When the (001) surface of HfZr3N [Pmn21] (ending in N over HfZr3) is calculated with r²SCAN, the workfunction is 4.3 eV.

When the (11-20) surface of Zn3GaAlSe6 [R3] (ending in Zn over Zn2Se3, from the bulk band edges) is calculated with HSE06, the electron affinity χ is 3.8 eV.

When Er-site Zr in Er3NdS6 [P21/m] (on the 2e position, fractional coordinates 0.68, 0.25, 0.0) is calculated with DD-RSH-CAM (remark: further charges may be stable; 4f levels left out), the (+/0) charge transition level above the VBM is 2.07 eV and the (+/0) charge transition level below the CBM is 0.04 eV.

We ran r²SCAN on the (100) face of VZrP [Pnma] (top layer Zr, then V) and found that its E_surf is 3.0 J m-2.

We ran r²SCAN on the (21-34) face of MoCa3O6 [R-3] (top layer Ca, then CaO3, from the bulk band edges) and found that its electron affinity χ is 2.6 eV.

When Ca-site La in calcium metagermanate (CaGeO3) [I41/a] (crystallographic site 8e at (0, 0.25, 0.37), synthesis conditions most favoring the defect) is calculated with r2SCAN with HSE06 band edges, the formation energy at the VBM for charge state +1 is -2.77 eV and the formation energy at the VBM for charge state -1 is 5.67 eV.

We ran r²SCAN on the (001) face of PtRh2Zr [P4/mmm] (top layer ZrPt, then 2 Rh) and found that its workfunction is 4.6 eV.

When Ge-site Al in lithium orthogermanate (Li4GeO4) [Cmcm] is calculated with r2SCAN with HSE06 band edges (remark: further charges may be stable), the (0/-) charge transition level above the VBM is 2.37 eV and the (0/-) charge transition level below the CBM is 3.82 eV.

We ran r²SCAN on S-site C paired with S-site F in 2H-molybdenum disulphide and found that its lowest total energy found for defects 4.44 Å apart minus that of the nearest pair in the -1 charge state is 0.53 eV.

We ran HSE06 on Li-site vanadium in lithia (Li2O) [Fm-3m] and found that its (3+/2+) charge transition level above the VBM is 0.89 eV, its (3+/2+) charge transition level below the CBM is 5.77 eV, its (2+/+) charge transition level above the VBM is 3.50 eV, its (2+/+) charge transition level below the CBM is 3.15 eV, its (+/0) charge transition level above the VBM is 4.73 eV and its (+/0) charge transition level below the CBM is 1.92 eV.

When a missing N atom in platinum pernitride (PtN2) [Pa-3] is calculated with r2SCAN with HSE06 band edges (remark: further charges may be stable), the (+/0) charge transition level above the VBM is 0.78 eV, the (+/0) charge transition level below the CBM is 1.67 eV, the (0/-) charge transition level above the VBM is 1.35 eV and the (0/-) charge transition level below the CBM is 1.10 eV.

We ran r²SCAN on Hf-site Ga paired with Hf-site Ga in HZO (HfZrO4) [Pc] (ordered alloy) (remark: some electrons of Ga_Hf–Ga_Hf(-4) may be the host's own) and found that its metastable (3-/4-) charge transition level above the VBM is 4.23 eV.

We ran r2SCAN+rVV10 on the (100) face of AuSb2F12 [P-1] (top layer F, then 2 F, from the bulk band edges) and found that its VBM depth below vacuum is 9.4 eV.

We ran r²SCAN on a neutral missing O atom in Al4GeO8 [C2/m] (Wyckoff position 4i (0.17, 0, 0.22), O-rich limit) and found that its formation energy of the unrelaxed defect is 6.51 eV and its Δμ_tot is 0.0 μ_B.

When Tl2K2Se2S [C2/m] is calculated with r2SCAN+rVV10, the mean atomic volume is 32 A^3/atom.

When Al hopping between interstitial positions in polar orthorhombic hafnia (charge state +1) is calculated with HSE06, the migration barrier along [0 0 1] is 2.30 eV.